Calculated properties

| formula | symmetry | theory | remark | net spin moment [Bohr magnetons per atom] |
|---|---|---|---|---|
| ThMnNiGe₂ | I4̄m2, No. 119 | r2SCAN meta-GGA | - | 0.81 |
| Ca₂ThMn₄Si₄ | I4mm, No. 107 | r2SCAN meta-GGA | - | 0.00 |
| (CO2)(Br2) | P21/c | r2SCAN+rVV10 | - | 0.00 |
| calcium carbonate (CaCO₃) | P3₂21, No. 154 | HSE06 hybrid DFT | - | 0.00 |
| AgCoF3 | C2/m | r2SCAN+U | the magnetic order is undecided | 0.60 |
| NdAsS | Pnma, No. 62 | DFT (PBE) | 4f moments left out | 0.00 |
| ZnMnCrO₄ | C2/c, No. 15 | r2SCAN meta-GGA | - | 0.00 |
| KNiTaS₃ | Cmcm, No. 63 | DFT (PBE) | - | 0.00 |
| YAcOs₄P₄ | P4/mmm, No. 123 | r2SCAN meta-GGA | - | 0.00 |
| PbAl₂Te₄ | Cccm, No. 66 | r2SCAN+rVV10 | - | 0.00 |
| LaMgSnBr | P3̄m1, No. 164 | r2SCAN+rVV10 | - | 0.00 |
| EuAu2Al2 | P4/nmm | r2SCAN meta-GGA | - | 0.00 |
| CdIn₂SnSe₄ | I4̄2m, No. 121 | r2SCAN+rVV10 | - | 0.00 |
| Ag₇ZrF₁₅ | R3m, No. 160 | r2SCAN meta-GGA | the magnetic order is undecided | 0.17 |
| RbKBi₂O₄ | C2, No. 5 | r2SCAN meta-GGA | - | 0.00 |
| LiMn₂F₆ | C2, No. 5 | r2SCAN+U | - | 0.00 |
| manganese monoxide (MnO) | Pmmn, No. 59 | r2SCAN+U | - | 0.00 |
| MgBeO₂ | Pna2₁, No. 33 | HSE06 hybrid DFT | - | 0.00 |
| CaLa4Sb4Te | I4/mmm | r2SCAN meta-GGA | - | 0.00 |
| perovskite EuScO₃ | - | r2SCAN meta-GGA | - | 1.20 |
| inverse trirutile Mn₂TeO₆ | P4₂/mnm, No. 136 | DFT (PBE) | - | 0.00 |
| beryllium telluride (BeTe) | R3m, No. 160 | r2SCAN meta-GGA | - | 0.00 |
| NbMoCl₇ | C2/m, No. 12 | r2SCAN+U+rVV10 | - | 0.00 |
| La₂Pt₂AsP | P3̄m1, No. 164 | r2SCAN meta-GGA | - | 0.00 |